DFT results

With r2SCAN+rVV10 shifted to the HSE06 gap, we obtain for C12H7N2O7Pr in Cc a principal index of refraction at λ = 589 nm with vibration direction 12° from c of 1.64, a refractive index at 589 nm for light polarized at 33° to a of 2.16 and a b-axis refractive index at 589 nm of 2.29.
Calculations on Sr$_2$SnBiAs (strontium tin bismuth arsenide) in P2$_1$/m with r2SCAN+rVV10 shifted to the HSE06 gap yield a refractive index at 589 nm for light polarized at 33° to a of 3.58, a b-axis refractive index at 589 nm of 4.77 and a principal index of refraction at λ = 589 nm with vibration direction 17° from c of 4.68.
With r2SCAN+rVV10 shifted to the HSE06 gap, we obtain for Ba2SiAs2 in P21/c a 589 nm index of refraction with vibration direction approximately normal to (100) of 2.67, a b-axis refractive index at 589 nm of 3.43 and a principal index of refraction at λ = 589 nm with vibration direction 5° from c of 4.20.
With r2SCAN shifted to the HSE06 gap, we obtain for GeF3 in R-3 a n$_{⊥c}$ (λ = 589 nm) of 1.62 and a refractive index at 589 nm for light polarized along c of 1.63.
Calculations on SrBiSe$_2$F in P4/nmm with r2SCAN shifted to the HSE06 gap with spin–orbit coupling yield a n$_{⊥c}$ (λ = 589 nm) of 2.69 and a refractive index at 589 nm for light polarized along c of 2.91.
With r2SCAN+rVV10 shifted to the HSE06 gap, we obtain for AgAuCl4 in C2/c a b-axis refractive index at 589 nm of 2.16, a refractive index at 589 nm for light polarized at 51° to a of 2.38 and a principal index of refraction at λ = 589 nm with vibration direction 24° from c of 2.80.
With r2SCAN+rVV10 shifted to the HSE06 gap, we obtain for C10H12O3 in P-1 a principal index of refraction at λ = 589 nm with vibration direction 38° from c of 1.51, a RI at 589 nm (vibration direction 44° from b) of 1.81 and a refractive index at 589 nm for light polarized at 50° to a of 1.84.
With r2SCAN shifted to the HSE06 gap, we obtain for KDP-type NH$_6$AsO$_4$ a n$_{⊥c}$ (λ = 589 nm) of 1.60 and a refractive index at 589 nm for light polarized along c of 1.58. As measured, NH6AsO4 (I-42d) has a refractive index of 1.58 (in the basal plane, approximate) and a refractive index of 1.522 (at 589.3 nm, along c).
With r2SCAN+rVV10 shifted to the HSE06 gap, we obtain for C9H20N4 in Cmc21 a refractive index for 589 nm light polarised parallel to the a-axis of 1.58, a b-axis refractive index at 589 nm of 1.63 and a refractive index at 589 nm for light polarized along c of 1.78.
Calculations on C$_5$H$_6$ClNO$_5$ in P$\bar{1}$ with r2SCAN+rVV10 shifted to the HSE06 gap yield a refractive index at 589 nm for light polarized at 52° to a of 1.54, a principal index of refraction at λ = 589 nm with vibration direction 44° from c of 1.82 and a principal index of refraction at λ = 589 nm with vibration direction 46° from c of 1.91.
Calculations on IrTeI in P2$_1$/m with r2SCAN+rVV10 shifted to the HSE06 gap yield a refractive index n at 589 nm for polarisation normal to (100) of 3.58, a refractive index at 589 nm for light polarized along c of 4.37 and a b-axis refractive index at 589 nm of 4.46.
With r2SCAN shifted to the HSE06 gap, we obtain for Sr$_2$GaTaO$_6$ (strontium gallium tantalum oxide) in I4/m a n$_{⊥c}$ (λ = 589 nm) of 2.02 and a refractive index at 589 nm for light polarized along c of 2.03.
With r2SCAN+U shifted to the HSE06 gap, we obtain for ZnMn$_2$GeO$_6$ in R3 a n$_{⊥c}$ (λ = 589 nm) of 3.56 and a refractive index at 589 nm for light polarized along c of 3.24.
Calculations on CdFeCl14 in P1 with r2SCAN+rVV10 shifted to the HSE06 gap yield a RI at 589 nm (vibration direction 42° from b) of 1.21, a refractive index at 589 nm for light polarized at 25° to a of 1.89 and a principal index of refraction at λ = 589 nm with vibration direction 45° from c of 2.20.
Calculations on TlUVO6 in C2 with r2SCAN shifted to the HSE06 gap yield a principal index of refraction at λ = 589 nm with vibration direction 29° from c of 1.89, a b-axis refractive index at 589 nm of 2.04 and a refractive index at 589 nm for light polarized at 35° to a of 2.05.
With r2SCAN+U shifted to the HSE06 gap, we obtain for Ba2ZrMoO6 in I4/mmm a n$_{⊥c}$ (λ = 589 nm) of 2.39 and a refractive index at 589 nm for light polarized along c of 2.35.